We ran HSE06+D3(BJ) on ordered Al$_{0.25}$In$_{0.5}$Ga$_{0.25}$P$_{0.75}$As$_{0.25}$ (space group Cm) (remark: doubtful: it includes the strain energy of another functional's geometry) and found that its energy of mixing from In3GaP3As and Al3GaP3As in the Cm structure is -2.862 meV/atom.